Simulation summary

rev-vdW-DF2 predicts that a bilayer of α-In2Se3-type In2S3 (fourfold side up) on α-In2Se3-type In2S3 (fourfold side down) sliding from AbBcA BaCcB to AbBcA CbAaC stacking (sites lettered from the bottom, anions in capitals) (remark: not checked against measurements; a layer's own planes slip at some shifts, so it may keep its form only by symmetry; sensitive to the choice of valence shells) has a line energy of a shear domain wall in the Frenkel-Kontorova model of 0.754 eV/nm, a formation energy of a tensile domain wall within the FK model of 1.331 eV/nm and a tensile soliton width (Frenkel-Kontorova model) of 6.01 nm.
ωB97M-V//ωB97X-D3(BJ) gives gaseous IrI4 (name: iridium tetraiodide) (remark: not checked against measurements; probably a little low, as the bonds to iodine come out too short) a vertical electron affinity EA_v of 3.54 eV.
PBEsol on r²SCAN+rVV10 geometries gives a perovskite-type SrTiO3/SrHfO3 superlattice with (111) interfaces (space group P21/c, 1 then 1 cation planes repeated, stress-free, pseudocubic axes c ≥ b ≥ a) (remark: this method missed its lab check) an optical dielectric constant ε_opt (E ∥ a) of 5.22, a high-frequency dielectric constant along b of 5.25 and an ε∞ along c of 5.25.
r²SCAN+rVV10 predicts that SiH3(NiPr2) on clean Ir(111) (associative (non-dissociative) adsorption at 0.98 nm⁻²) (remark: at best metastable, as a reacted form is lower in r2SCAN+rVV10) has a nearest nonbonded approach of adsorbate H to surface Ir of 2.44 Å, a largest Δd(C-H) on adsorption of 0.017 Å and a largest Δd(Si-H) on adsorption of -0.012 Å.
RPBE on r²SCAN+rVV10 geometries gives an isolated Sr atom on unsupported graphene with a divacancy whose rim has 4 C sites occupied by O (remark: the same calculation in r2SCAN+rVV10 missed its lab check; the highest hop lies on one face, not in the crossing) a relative energy of the permeation transition state (reference: isolated atom) of 0.15 eV and an energy change from an adatom on the pristine sheet to the transition state for crossing the sheet of 0.51 eV.
RPBE gives W on the Mo site at the (112)[1-10] symmetric tilt grain boundary in C11b MoSi2 (1 solute atom per 0.82 nm²) (remark: not checked against measurements) a ΔE_seg for the lowest-energy segregation site, bulk MoSi2 substitutional reference (negative = attractive) of -0.03 eV.
PBE0-D3(BJ)/SMD//B3LYP-D4 predicts that the aqueous oxidation of the Si-Si bond of SiH2(OH)-SiH2BH3⁻ (a cluster model of boron-doped silicon) by H2O2 (3 further explicit waters, etchant at 1 mol/L, multistep oxidation) (remark: this method missed its lab check; the change with temperature is unreliable) has a log₁₀(k_TST/s⁻¹) per bond (80 °C, [etchant] = 1 M) of -5.0.
r²SCAN with semicore states gives an In atom (bonded to 6 O at 2.12 to 2.34 Å) in amorphous In-Ga-Zn oxide (In:Ga:Zn = 5:1:3) (defect-free, quenched sample 1) (remark: such values missed their lab check, which had only other elements; a learned potential made the glass) a C_Q(¹¹⁵In) of -100 MHz.
HSE06-D3(BJ)//r²SCAN+rVV10 gives the reaction N-H* + Ru(EtCp)(NC4H4) → N-Ru(EtCp)* + pyrrole (Ru(EtCp)(NC4H4) = (ethylcyclopentadienyl)(pyrrolyl)ruthenium) on NH2/NH3-terminated AlN(0001), with NH2 on 3/4 and NH3 on 1/4 of the topmost Al atoms (cell footprint 1.00 nm²) (remark: not checked against measurements; other bonds change too; the polar slab has an unscreened field) a reaction energy from the separated reactants to the adsorbed products of 0.84 eV, a ΔE, separated reactants → separated products of 1.41 eV and a desorption energy of the gaseous by-product of 0.57 eV.
r²SCAN+rVV10 predicts that the reaction Si3H8(g) → Si2H5* + SiH3* (dissociative adsorption) at the two atoms of one dimer (bare Ge and bare Ge) on otherwise hydrogen-covered silicon (001)-(2×1) surface (cell cross-section 2.36 nm² parallel to the surface) has a TS bond distance Si-Ge, shorter of the two bonds formed in the reaction of 2.76 Å, a TS bond distance Si-Ge, longer of the two bonds formed in the reaction of 3.31 Å, a TS bond length of the Si–Si bond that is cleaved of 2.52 Å and a lower bound on the imaginary frequency of the transition state of 99 cm⁻¹.
ωB97M-V/C-PCM//B3LYP-D4 gives Y–O bond cleavage in Y(OH)2(H2O)-OY(OH)2(H2O) (a cluster model of Y2O3) by HF2⁻ in aqueous solution (3 additional explicit water molecules, 1 M etchant, pathway in which the metal first binds the incoming group) (remark: this method missed its lab check; includes the metal's uptake of water; the metal may hold too few waters; forms with a further bridge, which can be much lower, were left out) a G(product complex) − G(separated reactants) at 25 °C of -127.6 kJ mol⁻¹.
CCSD(T)//ωB97X-D3(BJ) gives the gas-phase dissociative electron attachment e⁻ + GeH2(tBu) → GeH(tBu) + H⁻ (remark: not checked against measurements) a thermodynamic threshold energy at 0 K of 1.70 eV.
PBEsol (partly with r²SCAN force constants) + T-matrix and Boltzmann transport predicts that F at an interstitial site (F(i)) in beta-carborundum (q = +1, defect density 1×10²⁰ cm⁻³, without phonon-carrier scattering) (remark: the same calculation in r2SCAN missed its lab check on dopants that give free carriers; the defect's scattering is probably a little low; may not be converged in the phonon mesh; from a small supercell, whose images affect the defect strongly; rough, as an atom is too loosely held to be harmonic) has a 200 K lattice thermal conductivity of 419 W/(m·K), a 400 K lattice thermal conductivity of 211 W/(m·K) and a 600 K lattice thermal conductivity of 143 W/(m·K).
r²SCAN predicts that a Ga atom (bonded to 4 O; 2.92 Å from the defect) at interstitial H (charge +1; as a hydroxyl; nearest metals In at 2.5 Å, In at 2.7 Å, Ga at 2.7 Å, Ga at 2.9 Å and In at 3.1 Å) in a-InGaZnO4 (remark: such values missed their lab check; a learned potential made the glass) has a ⁷¹Ga QCC (C_Q) of 15.3 MHz and a η (EFG) of 0.68.
ωB97X-D3(BJ) predicts that the reactant complex of the gas-phase abstraction CuI + SiH3 → Cu + SiH3I (total electron spin 1/2) has an entropy minus the summed entropies of the isolated reactants, all at 1 bar and 298 K of -119.5 J/(mol K), a Cu–Si distance for the extra bond between the two reactants of 2.31 Å, a Mayer bond order of the additional Cu–Si bond between the two reactants of 0.77, a Hirshfeld partial charge summed over the first reactant's atoms of 0.04 e and a total spin population on the atoms of the first reactant of 0.59.
HSE06 ΔSCF gives an O atom (bonded to 3 Hf at 1.96 to 2.19 Å; 2.2 Å into the amorphous HfO2 from the interface) in a stack of HfO2 film on the Si(001) substrate (remark: atoms' shifts narrowly missed their lab check; one small model of the interface) an O 1s XPS peak shift towards higher binding energy from the average position inside the amorphous HfO2 of -0.28 eV.
transition-state theory on PBE0-D3(BJ) gives the gas-phase reaction Se(OMe)2 → SeH(OMe) + HCHO (remark: not checked against measurements) a log10(k∞/s⁻¹) at 200 °C of -7.0, a log10(k∞/s⁻¹) at 300 °C of -3.5 and a log10(k∞/s⁻¹) at 400 °C of -1.0.
r²SCAN gives Hf on Ge's site at the 30° Shockley partial in Ge [Fd-3m] (Burgers vector 1/6⟨112⟩, line along ⟨110⟩, glide plane (111), core structure: glide set, with its core atoms paired along the line, one defect per 16.1 Å of line) (remark: this method missed its lab check in Si) a defect–dislocation interaction energy, attraction counted as positive, Fermi energy 0.09 eV above the valence band edge of 1.05 eV and a defect–dislocation interaction energy, attraction counted as positive, Fermi energy 0.23 eV above the valence band edge of 1.05 eV.
B2GP-PLYP-D3(BJ)//ωB97X-D3(BJ) predicts that the gas-phase electron-impact reaction e + GeH2I → GeH2⁺ + I + 2e with the cation as loosely bound fragments (remark: not checked against measurements) has a thermodynamic threshold energy at 0 K of 10.63 eV.
optB88-vdW//r²SCAN+rVV10 gives the reaction GeH4 → GeH3* + H* on unpassivated, adsorbate-free p(2x2) Si(100) with asymmetric surface dimers (cell footprint 1.18 nm²) (remark: not checked against measurements) a reaction energy from the separated reactants to the adsorbed products of -2.23 eV.
PW6B95-D3(BJ)//ωB97X-D3(BJ) gives the gas-phase protolysis IrCp(CO)2 + CH3OH → Ir(CH3O)(CO)2 + CpH (remark: the same calculation in ωB97M-V missed its lab check on transition metals' reaction enthalpies) a 298 K reaction enthalpy of 159.6 kJ mol⁻¹.
r²SCAN+rVV10 gives a t-Hf0.5Zr0.5O2 (001) slab in vacuum (P42/nmc, 6 cation layers) (indices defined for lattice constants 3.6, 3.6, 5.2 Å, hafnium and zirconium occupying alternate planes, double-sided adsorption with 4 H2O per side in a 26 Å² cell) (remark: not checked against measurements; the film left that phase as it relaxed, and what it became depends on the search) a layer-averaged bond length for cation layer 1 (layer 1 outermost, both faces averaged) of 2.135 Å, a layer-averaged bond length for cation layer 2 (layer 1 outermost, both faces averaged) of 2.139 Å and a layer-averaged bond length for cation layer 3 (layer 1 outermost, both faces averaged) of 2.139 Å.
ωB97M-V//ωB97X-D3(BJ) gives gaseous OSiMe3 (name: trimethylsiloxyl radical) a change in cation energy upon geometry optimization from the neutral structure (cation rearranges) of -4.30 eV and an E(anion//anion) − E(anion//neutral) of -0.55 eV.
binary-encounter-Bethe (BEB) theory on Hartree-Fock orbitals with an ωB97M-V threshold gives gaseous Rh(PF3)4 (name: tetrakis(trifluorophosphine)rhodium) (remark: not checked against measurements; Hartree-Fock's electronic state may differ from DFT's) a maximum total electron-impact ionization cross section of 23.6 Å² and an electron kinetic energy at the ionisation cross-section peak (E_peak) of 113 eV.